{"compound": "Pt3TiTeSe7", "space_group": "Cm", "system": "sheet, 1 layer", "method": "r2SCAN+rVV10", "formation energy from the elements [eV atom⁻¹]": -0.5}
{"compound": "clinopyroxene NaScGe2O6", "method": "HSE", "formation energy from the elements [eV atom⁻¹]": -2.3}
{"compound": "tetragonal CdSn4Te5", "space_group": "I4/m", "system": "(100) slab, 4.9 Å thick film", "method": "MS1", "remark": "doubtful: it includes the strain energy of another functional's geometry", "specific surface energy [J m-2]": 0.3}
{"compound": "SrAg2GaS4", "space_group": "I-42m", "system": "(100) surface, 6.7 Å film", "method": "r²SCAN", "average nearest-neighbor distance ⟨dNN⟩ [angstrom]": 2.403, "geometric slab thickness excluding atomic radii [angstrom]": 6.106, "separation of the closest pair of atoms [angstrom]": 2.254}
{"compound": "tetragonal NbMo2", "space_group": "I4/mmm", "system": "(110) slab, 11.2 Å thick film", "method": "HSE", "work function φ [eV]": 4.5}
{"compound": "monoclinic Cd4SnSe5", "space_group": "C2/m", "system": "point defect V_{Cd}^0 (site 1 of 2), 30-atom host supercell", "method": "r2SCAN+D3(BJ)-ATM", "near-Fermi-level density of states (DOS, window half-width ≈ 0.4 eV) [states/eV per atom]": 0.181}
{"compound": "monoclinic ordered Ba0.5Sr0.25Ca0.25S", "space_group": "P2/m", "method": "RS-DDH", "calculated largest eigenvalue gap in the neighborhood of the Fermi level [eV]": 3.695, "calculated occupied-unoccupied gap [eV]": 3.695}
{"compound": "trigonal Ru3As2", "space_group": "P-3m1", "method": "r2SCAN+SOC", "near-Fermi-level density of states (DOS, window half-width ≈ 0.4 eV) [states/eV per atom]": 0.649}
{"compound": "orthorhombic LaAuGaAl2", "space_group": "Imm2", "method": "HSE", "remark": "doubtful: it includes the strain energy of another functional's geometry", "formation energy from the elements [eV atom⁻¹]": -0.7}
{"compound": "orthorhombic LaScPtNiZn4", "space_group": "Amm2", "method": "r²SCAN", "formation energy from the elements [eV atom⁻¹]": -0.5}
{"compound": "monoclinic ordered MoSe0.5Te1.5", "space_group": "C2/m", "system": "nanosheet, layer count 2", "method": "r²SCAN", "conduction band minimum below the vacuum level [eV]": 4.1}
{"compound": "HfMoSn2Se8", "space_group": "C2/m", "system": "sheet, 2 layers", "method": "GGA-PBEsol", "remark": "not the ground state", "near-Fermi-level density of states (DOS, window half-width ≈ 0.2 eV) [states/eV per atom]": 0.499, "maximum local spin moment [Bohr magnetons]": 0.000}